Calculated properties

## CSe<sub>2</sub> [P4<sub>2</sub>/mnm, no. 136], at a pressure of 1 GPa
HSE06+D3 results
lowest ω<sub>opt</sub>(Γ) (< 0 if imaginary): 32.16 cm^-1

## C12H14N4O6Zn [P-1], at 0.5 GPa
PET-OMAD-S+D3(BJ) (machine-learned potential) results
lowest ω<sub>opt</sub>(Γ) (< 0 if imaginary): 38.63 cm^-1

## C3S8 [P-1], at 3 GPa
rVV10 results
lowest ω<sub>opt</sub>(Γ) (< 0 if imaginary): 51.57 cm^-1

## NiMn2NbO6 [P1]
PBEsol results
lowest ω<sub>opt</sub>(Γ) (< 0 if imaginary): 138.9 cm^-1

## sodium gold selenide NaAuSe [Cmcm, no. 63]
BEEF-vdW results
lowest ω<sub>opt</sub>(Γ) (< 0 if imaginary): 13.75 cm^-1

## TiMoAuAl5 [Pmm2]
HSE06 results
lowest ω<sub>opt</sub>(Γ) (< 0 if imaginary): 85.20 cm^-1

## barium strontium tin sulfide BaSrSnS<sub>4</sub> [I4mm, no. 107]
SevenNet-l3i5 (machine-learned potential) results
lowest ω<sub>opt</sub>(Γ) (< 0 if imaginary): -48.91 cm^-1

## MoAlGe [I4mm]
HSE06 results
lowest ω<sub>opt</sub>(Γ) (< 0 if imaginary): 212.0 cm^-1

## Ga<sub>2</sub>Al<sub>3</sub>B<sub>3</sub>As<sub>8</sub> [P-6m2, no. 187]
MACE-MPA-0+D3(BJ) (machine-learned potential) results
lowest ω<sub>opt</sub>(Γ) (< 0 if imaginary): -232.9 cm^-1

## vanadium nitride V<sub>6</sub>N [P-31m, no. 162]
SevenNet-l3i5 (machine-learned potential) results
lowest ω<sub>opt</sub>(Γ) (< 0 if imaginary): -50.52 cm^-1

## CsKMgPb intermetallic [Ama2, no. 40]
PET-OMAD-S (machine-learned potential) results
lowest ω<sub>opt</sub>(Γ) (< 0 if imaginary): 33.06 cm^-1

## Pt<sub>3</sub>Au<sub>8</sub> intermetallic [C2/m, no. 12]
SevenNet-0 (machine-learned potential) results
lowest ω<sub>opt</sub>(Γ) (< 0 if imaginary): 27.39 cm^-1

## CuAuInSn<sub>2</sub> intermetallic [P3m1, no. 156]
PET-OMat-S (machine-learned potential) results
lowest ω<sub>opt</sub>(Γ) (< 0 if imaginary): 43.92 cm^-1

## barium copper sulfide BaCu<sub>2</sub>S<sub>2</sub> [I4/mmm, no. 139], uniaxially strained by +1.5% along [110], zero transverse strain
r2SCAN results
remark: doubtful: the differences between the cells may be largely numerical noise or rounding
lowest ω<sub>opt</sub>(Γ) (< 0 if imaginary): 66.41 cm^-1

## Cu<sub>2</sub>CdSiSSe<sub>3</sub> [Cm, no. 8]
PET-OMat-S (machine-learned potential) results
lowest ω<sub>opt</sub>(Γ) (< 0 if imaginary): 42.93 cm^-1

## GeSiO<sub>4</sub> [I4<sub>1</sub>md, no. 109], biaxially strained by -1.5% in the (001) plane
r2SCAN results
lowest ω<sub>opt</sub>(Γ) (< 0 if imaginary): 193.9 cm^-1
average ε<sub>∞</sub>: 3.581
static refractive index n(0) averaged over directions: 1.892
birefringence Δn (n<sub>e</sub> − n<sub>o</sub>): 0.080

## CCl<sub>3</sub>F<sub>3</sub>Si [C2/m, no. 12], at a pressure of 2 GPa
r2SCAN+D3(BJ) results
lowest ω<sub>opt</sub>(Γ) (< 0 if imaginary): 16.07 cm^-1

## CaAuLi3 [I4mm]
MACE-MPA-0 (machine-learned potential) results
lowest ω<sub>opt</sub>(Γ) (< 0 if imaginary): 105.7 cm^-1

## NbMoRuNi intermetallic [F-43m, no. 216]
PET-OMat-S (machine-learned potential) results
lowest ω<sub>opt</sub>(Γ) (< 0 if imaginary): 123.6 cm^-1

## Pd3In [Fm-3m]
PET-OMat-S (machine-learned potential) results
lowest ω<sub>opt</sub>(Γ) (< 0 if imaginary): 121.3 cm^-1

## silver lithium titanium sulfide Ag<sub>2</sub>Li<sub>2</sub>TiS<sub>4</sub> [I-42m, no. 121]
PET-OMat-S (machine-learned potential) results
lowest ω<sub>opt</sub>(Γ) (< 0 if imaginary): 55.30 cm^-1

## PtAgCu2Al6 [P3m1]
PET-OMat-S (machine-learned potential) results
lowest ω<sub>opt</sub>(Γ) (< 0 if imaginary): 61.13 cm^-1

## GdCu2O4 [I41/a]
PBEsol results
lowest ω<sub>opt</sub>(Γ) (< 0 if imaginary): 138.1 cm^-1

## Si [C2/m, no. 12], biaxially strained by +1.2% in the (010) plane
r2SCAN results
lowest ω<sub>opt</sub>(Γ) (< 0 if imaginary): 102.0 cm^-1